1. hexagonal Cu2Ta (#191): BEEF-vdW density of states within about 0.2 eV of the Fermi level 0.356 states/eV per atom, mean Fermi velocity 4.945 10⁵ m/s
2. tetragonal Al3CuNiRu (#99): LDA density of states within about 0.2 eV of the Fermi level 0.374 states/eV per atom